At the PBEsol level, Hf2Mn (space group C2/m, monoclinic) shows a mean distance from the Mn site to its 8 nearest neighbours of 2.679 Å.